We ran rev-vdW-DF2 on HCHO adsorbed on Ni(111) and found that its minimum adsorbate–surface C–Ni distance is 1.95 Å, its minimum adsorbate–surface O–Ni distance is 1.97 Å, its intra-adsorbate C–H bond length is 1.10 Å and its intra-adsorbate C–O bond length is 1.38 Å.